Calculated properties

| compound | symmetry | system | functional | result |
|---|---|---|---|---|
| potassium scandium indium oxide (K2ScInO4) | P2/m, #10 | S replacing O (next to 2 In and 1 Sc), 1 out of 16 | DFT-HSE06 | calculated largest eigenvalue gap in the neighborhood of the Fermi level 4.173 eV; calculated gap between the highest occupied and lowest unoccupied levels 4.173 eV |
| ordered K0.25Li0.75TaO3 | Im-3, #204 | Ge replacing Ta, 1 out of 8 | DFT-HSE06 | calculated largest eigenvalue gap in the neighborhood of the Fermi level 3.997 eV; calculated gap between the highest occupied and lowest unoccupied levels 0.000 eV; total spin magnetic moment of the cell 1 μ_B; largest local magnetic moment (spin contribution) 0.140 μ_B |
| PbS2 | Pnnm | - | GW (G0W0@r2SCAN) | calculated band gap 1.07 eV |
| Hf-Au-Ga compound Hf3AuGa3 | C2/m, #12 | - | DFT-PBEsol | average volume per atom 18.2 Å³/atom |